- ordered Ge0.25Si0.75 (Fmm2), -1.5% uniaxial strain along [001]: DFT-PBEsol E_strain 1.281 meV/atom, σ (uniaxial, tension positive) -1.234 GPa
- ordered KTa0.5Nb0.5O3 (R3m), +1.5% biaxial strain in the (0001) plane: DFT-PBE E_strain 4.506 meV/atom, average in-plane stress (tensile positive) 3.912 GPa
- rutile titanium(IV) oxide, +2% uniaxial strain along [001]: Buckingham (force field) E_strain 4.496 meV/atom, σ (uniaxial, tension positive) 7.117 GPa
- SnTaS2Se2, 2D sheet, -0.8% biaxial strain in its plane: SevenNet-l3i5 (machine-learned potential) E_strain 0.909 meV/atom, average in-plane stress (tensile positive) -0.463 N/m
- SnCsBr2I (Amm2), +2% uniaxial strain along [001], other dimensions held: PET-MAD-S 1.6 (machine-learned potential) E_strain 1.464 meV/atom, σ (uniaxial, tension positive) 0.470 GPa
- WSeTe (P-3m1), +2% biaxial strain in the (0001) plane: r2SCAN+D3(BJ) E_strain 10.59 meV/atom, average in-plane stress (tensile positive) 3.646 GPa
- Sn2InCu3Ag2 (Pm), +1% uniaxial strain along [010]: MACE-MPA-0 (machine-learned potential) E_strain 0.251 meV/atom, σ (uniaxial, tension positive) 0.433 GPa
- Ga2AlSb3 (Imm2), -3% uniaxial strain along [100], other dimensions held: PET-OMat-S (machine-learned potential) E_strain 8.247 meV/atom, σ (uniaxial, tension positive) -2.958 GPa
- cubic strontium titanium trioxide, +1% uniaxial strain along [110]: PET-OMat-S+D3(BJ) (machine-learned potential) E_strain 1.036 meV/atom, σ (uniaxial, tension positive) 2.741 GPa
- ordered In2S2.5Se0.5 (C2), +1.6% biaxial strain in the (010) plane: SevenNet-0+D3(BJ) (machine-learned potential) E_strain 2.602 meV/atom, average in-plane stress (tensile positive) 1.109 GPa
- ordered Ga0.5Al0.5N (P3m1), +4.5% biaxial strain in the (0001) plane, other dimensions held: PBE+D3(BJ) (remark: doubtful: it includes the strain energy of another functional's geometry) E_strain 53.80 meV/atom
- α-cristobalite silicon(IV) oxide, -1% biaxial strain in the (100) plane: Tersoff (force field) E_strain 0.934 meV/atom, average in-plane stress (tensile positive) -1.002 GPa
- GeSiO4 (Cmmm), +4.5% shear strain between [001] and [010]: DFT (LDA) E_strain 8.942 meV/atom, tangential stress 7.587 GPa
- TiSiS2 (Pmm2), +1.5% uniaxial strain along [100]: DFT (LDA) (remark: doubtful: it includes the strain energy of another functional's geometry) E_strain 2.184 meV/atom
- ordered Hf0.75Ti0.25Se2 (C2/m), +3% shear strain between [100] and [010]: optB88-vdW E_strain 0.802 meV/atom, tangential stress 0.347 GPa
- Nb2CN (Imm2), +3% biaxial strain in the (010) plane: PET-MAD-S 1.6 (machine-learned potential) E_strain 34.11 meV/atom, average in-plane stress (tensile positive) 15.76 GPa
- monoclinic zirconium(IV) oxide, -2.25% biaxial strain in the (010) plane: rigid-ion Morse (force field) E_strain 10.59 meV/atom, average in-plane stress (tensile positive) -6.895 GPa
- Sr5Si3 (I4/mcm), +0.5% biaxial strain in the (001) plane: PET-OMat-S (machine-learned potential) E_strain 0.238 meV/atom, average in-plane stress (tensile positive) 0.250 GPa
- ordered Ge0.25Si0.75O2 (P3), +2% biaxial strain in the (10-10) plane: PET-OMat-S (machine-learned potential) E_strain 6.754 meV/atom, average in-plane stress (tensile positive) 3.250 GPa
- Pd2GeSi (Pmc21), -2% uniaxial strain along [001]: DFT-PBEsol E_strain 3.468 meV/atom, σ (uniaxial, tension positive) -3.639 GPa
- ordered Sn0.75Si0.25 (P-4m2), -1.5% biaxial strain in the (100) plane: DFT-PBE E_strain 4.175 meV/atom, average in-plane stress (tensile positive) -1.370 GPa
- ordered W0.25Mo0.75SSe (P3m1), +2% biaxial strain in the (0001) plane, other dimensions held: r2SCAN+D3(BJ) E_strain 11.84 meV/atom, average in-plane stress (tensile positive) 4.931 GPa
- ordered Ge0.5Si2.5N4 (I-4), +2.25% biaxial strain in the (100) plane, other dimensions held: GFN1-xTB (tight binding) E_strain 14.33 meV/atom, average in-plane stress (tensile positive) 9.139 GPa
- HfMo3N4 (P-3m1), -3% biaxial strain in the (0001) plane: SevenNet-0 (machine-learned potential) E_strain 32.05 meV/atom, average in-plane stress (tensile positive) -17.61 GPa